| Formula | System | Method | Remark | Result |
|---|---|---|---|---|
| breakup of surface-bound CH2OH into an adsorbed CHOH fragment and one hydrogen adatom on the scandium/silicon-terminated (010) face of ScSi (c the shortest axis, b the longest) | - | optB88-vdW//rev-vdW-DF2 | not checked against measurements | reaction energy relative to isolated adsorbed species, without coadsorbate interactions 0.70 eV |
| loss of one H from BHOC(CH3)(CHC(CH3)(O))* to form BOC(CH3)(CHC(CH3)(O))* and H* on rhodium (111) | - | optB88-vdW//rev-vdW-DF2 | not checked against measurements | reaction energy relative to isolated adsorbed species, without coadsorbate interactions -0.20 eV |
| elementary step CH2CHCH(CH2)O* + * → CH2CH(O)CHCH* + H* on Ir(111) | - | RPBE//rev-vdW-DF2 | not checked against measurements | reaction energy relative to isolated adsorbed species, without coadsorbate interactions 0.13 eV |
| reaction Hf(N(CH3)2)4* → Hf(CH3NCH2)(N(CH3)2)3* + H* on Hf/N-terminated HfN(100) | - | r2SCAN+rVV10//rev-vdW-DF2 | this method puts whole depositions too far uphill; the program warned about an electronic state | reaction energy relative to isolated adsorbed species, without coadsorbate interactions -1.00 eV |
| elementary step CH3NHCHC* + * → CH2NHCHC* + H* on Ni(111) | - | optB88-vdW//rev-vdW-DF2 | not checked against measurements | reaction energy relative to isolated adsorbed species, without coadsorbate interactions 0.19 eV |
| non-crystalline SiO2 with 4.1 surface OH groups per square nanometer | reaction O-H* + MoCl5 → O-MoCl4* + HCl at a full inhibitor layer of (3-aminopropyl)triethoxysilane (bound by APTES + H* → SiC7H18NO2* + C2H6O; 1.4 per nm²), less one molecule per cell,, 1.45 nm² supercell | optB88-vdW//r2SCAN+rVV10 | not checked against measurements; one patch of a glass that a learned potential made; the slab has a lower form | ΔE_rxn (separated reactants → adsorbed products) -0.80 eV |
| pristine Ru(10-10) surface | etch step NF3(g) → F (on 1 Ru) + NF2 (on 1 Ru) (NF3 breaking its N-F bond), 0.92 nm² surface cell | r2SCAN+rVV10 | not checked against measurements; r2SCAN+rVV10's magnetism here may be an artefact | reaction energy relative to the separated reactants -3.21 eV |
| the reaction AlO* → Al* + O* on Al-terminated RuAl(100) | - | RPBE//rev-vdW-DF2 | this method puts whole depositions too far uphill | reaction energy relative to isolated adsorbed species, without coadsorbate interactions 0.70 eV |
| a-SiBCN (8 at.% H, Si28B24N54C8H10 supercell) | reaction Si-C + HBr → Si-Br + H-C of one molecule with one Si-C bond, avg. over 2 typical bond sites | rev-vdW-DF2 on r2SCAN+rVV10 geometries | the same calculation in r2SCAN+rVV10 missed its lab check on reaction energies; the glass is a bond-switching model; this glass's gap and easiest reactions may be those of defects; many such bonds gave no path | product-state energy with the free molecule plus empty glass as the zero of energy (negative = more stable) -0.87 eV |
| elementary step *Ni(tmeda)Cl2 + *Al(C2H5)3 → *Ni(tmeda)Cl + *Al(C2H5)3Cl on NiAl(110) (Al/Ni-terminated) | tmeda: tetramethylethylenediamine | r2SCAN+rVV10//rev-vdW-DF2 | this method puts whole depositions too far uphill | reaction energy relative to isolated adsorbed species, without coadsorbate interactions -0.38 eV |
| fluorinated m-HfO2(-111), F areal density 18.3 × 10¹⁴ cm⁻² | etch step *HfF5 + HCl(g) → *HfF5-Cl + H (on 1 F) (HCl splitting its H-Cl bond), 1.31 nm² surface cell | RPBE//r2SCAN+rVV10 | not checked against measurements; other bonds change too; the product isn't quite the equation's; the surface is metastable, as it has a lower form | reaction energy relative to the separated reactants 0.73 eV |
| Si(001)-(2×1)-H surface with SB steps (unrebonded) | reaction H* + H* → H2(g) (recombinative desorption) at two neighbouring atoms of a step's edge (Ge-H and Ge-H), 4.73 nm² surface cell | HSE06-D3(BJ)//r2SCAN+rVV10 with a ωB97M-V cluster correction | not checked against measurements; a state with two lone dangling bonds may have a lower, spin-polarized form | ΔE_r to the adsorbed product state, prior to desorption 1.94 eV |
| pristine Mo(110) | reaction [C5H7O2]* + Mo(NMe2)4 → NMe2* + [C5H7O2]Mo(NMe2)3* (Mo(NMe2)4 = tetrakis(dimethylamido)molybdenum) at a full inhibitor layer of acetylacetone (enol) (bound by Hacac → C5H7O2* + ½ H2; 3.3 per nm²), less one molecule per cell,, 1.54 nm² supercell | optB88-vdW//r2SCAN+rVV10 | not checked against measurements; the reference layer relaxed to a lower form | ΔE_rxn (separated reactants → adsorbed products) 1.82 eV |
| N,N'-dimethylacetamidinate transfer from adsorbed Al(N(CH3)2)(Me-amd) to the Al/Sc-terminated Al3Sc(111) surface leaving adsorbed Al(N(CH3)2) | Me-amd: N,N'-dimethylacetamidinate | r2SCAN+rVV10//rev-vdW-DF2 | this method puts whole depositions too far uphill | reaction energy relative to isolated adsorbed species, without coadsorbate interactions 0.43 eV |
| dissociation of adsorbed SiH2Br into SiHBr* and H* on Si-terminated t-MoSi2(112) (tetragonal) | - | rev-vdW-DF2 | not checked against measurements | reaction energy relative to isolated adsorbed species, without coadsorbate interactions -0.36 eV |
| dissociation of adsorbed Ta(NH)F3 to adsorbed TaF3 and NH on N-terminated ε-TaN(10-11) | - | optB88-vdW//rev-vdW-DF2 | this method puts whole depositions too far uphill | reaction energy relative to isolated adsorbed species, without coadsorbate interactions 0.18 eV |
| Si-H/NH-terminated β-Si3N4(0001) (6.0 and 6.0 nm⁻², respectively) | reaction Si-H* + SiMe3(NMe2) → Si-SiMe3* + HNMe2 (SiMe3(NMe2) = (dimethylamino)trimethylsilane), 1.50 nm² supercell | r2SCAN+rVV10 | not checked against measurements | ΔE_rxn (separated reactants → adsorbed products) 0.12 eV; reaction energy from the separated reactants to the separated products 0.57 eV; desorption energy of the gaseous by-product 0.45 eV |
| W(110) with 0.9×10¹⁴ Cl/cm² on its terrace | etch step *WOCl2 + *Cl → WOCl3(g) (the W is an adatom, and takes Cl from the terrace), 1.13 nm² surface cell | r2SCAN+rVV10 | not checked against measurements | reaction energy with the products still adsorbed 0.98 eV; E(adsorbed product, lowest form found) − E(reactant state) 0.77 eV |
| cleavage of hydrogen from surface-bound CH3C(O)CHC(CH2)O, with CH3C(O)CHC(CH)O and H both staying adsorbed, on CoSi2(111) terminated by silicon | - | optB88-vdW//rev-vdW-DF2 | not checked against measurements | reaction energy relative to isolated adsorbed species, without coadsorbate interactions 0.07 eV |
| Rh(CH2CHCH2)(CO)2(ads) → Rh(CO)2(ads) + CH2CHCH2(ads) on mixed-terminated (Al/Rh) RhAl(110) | - | rev-vdW-DF2 | this method puts whole depositions too far uphill | reaction energy relative to isolated adsorbed species, without coadsorbate interactions -0.30 eV |
| the reaction Rh(CH2CHCH2)(CH2CHCH)* → Rh(CH2CHCH2)* + CH2CHCH* on Si-terminated MnP-type RhSi(011) (axes b < a < c) | - | optB88-vdW//rev-vdW-DF2 | this method puts whole depositions too far uphill | reaction energy relative to isolated adsorbed species, without coadsorbate interactions -0.27 eV |
| SiH3SiH(ads) → SiH3(ads) + SiH(ads) on mixed-terminated (Co/Si) CoSi(100) | - | optB88-vdW//rev-vdW-DF2 | not checked against measurements | reaction energy relative to isolated adsorbed species, without coadsorbate interactions 0.30 eV |
| β-Mo2N(001) surface reaction Mo(NH)Br2(ad) + H(ad) → Mo(NH)Br(ad) + HBr(ad) (Mo/N termination) | - | RPBE//rev-vdW-DF2 | this method puts whole depositions too far uphill | reaction energy relative to isolated adsorbed species, without coadsorbate interactions 1.31 eV |
| the reaction (Cp)* → cyclo[CCHCHCHCH]* + H* on Ni/Si-terminated NiSi(010) (axes b < a < c) | - | RPBE//rev-vdW-DF2 | not checked against measurements | reaction energy relative to isolated adsorbed species, without coadsorbate interactions 0.30 eV |
| H-terminated Si(100)-(2×1), one H per surface dimer atom | reaction RuCpEt(CO)2 → Ru(C5H5)Et(CO)* + CO (RuCpEt(CO)2 = dicarbonyl(cyclopentadienyl)(ethyl)ruthenium), 1.18 nm² supercell | r2SCAN+rVV10 | not checked against measurements | ΔE_rxn (separated reactants → adsorbed products) 0.28 eV; reaction energy from the separated reactants to the separated products 0.43 eV; desorption energy of the gaseous by-product 0.14 eV |
| reaction Al(Me-amd)(C2H5)* → Al(Me-amd)* + C2H5* on Al-terminated θ-CuAl2(001) | Me-amd: N,N'-dimethylacetamidinate | rev-vdW-DF2 | this method puts whole depositions too far uphill | reaction energy relative to isolated adsorbed species, without coadsorbate interactions 0.31 eV |
| reaction cyclo[C(CH2CH3)CH2CH2CHCH]* → EtCpH* + H* on Si-terminated IrSi(011) (axes b < a < c) | EtCpH: 1-ethylcyclopentadiene | optB88-vdW//rev-vdW-DF2 | not checked against measurements | reaction energy relative to isolated adsorbed species, without coadsorbate interactions 0.14 eV |
| reaction Co(iPr-amd)2* + H* → Co(iPr-amd)* + HiPr-amd* on Co(0001) | HiPr-amd: N,N'-diisopropylacetamidine, iPr-amd: N,N'-diisopropylacetamidinate | RPBE//rev-vdW-DF2 | this method puts whole depositions too far uphill | reaction energy relative to isolated adsorbed species, without coadsorbate interactions -0.20 eV |
| Hf2Si2O5N2 (amorphous) | reaction Hf-N + H2O → Hf-OH + H-N of one molecule with one Hf-N bond, avg. over 3 typical bond sites | r2SCAN on r2SCAN+rVV10 geometries | the same calculation in r2SCAN+rVV10 missed its lab check on reaction energies; a learned potential made the glass; the search is unsure in glasses with a metal; many such bonds gave no path; at some sites the attacked bond doesn't fully break | product-state energy with the free molecule plus empty glass as the zero of energy (negative = more stable) 0.48 eV |
| clean GaN(10-10) | reaction Al (adatom) + Ga (top layer) → Al (top layer) + Ga (adatom) (an adatom's exchange into the top layer), 1.32 nm² cell | rev-vdW-DF2//r2SCAN+rVV10 | not checked against measurements | reaction energy, E(products) − E(reactants) -1.73 eV |
| the reaction SiICH3* → SiCH3* + I* on Si-terminated TiSi(210) (axes b < c < a) | - | rev-vdW-DF2 | not checked against measurements | reaction energy relative to isolated adsorbed species, without coadsorbate interactions 0.13 eV |
| CH3OH* → CH3* + OH* step on the Al-terminated (110) facet of γ-TiAl | - | r2SCAN+rVV10//rev-vdW-DF2 | not checked against measurements; the slab's lower magnetic state isn't used | reaction energy relative to isolated adsorbed species, without coadsorbate interactions -1.14 eV |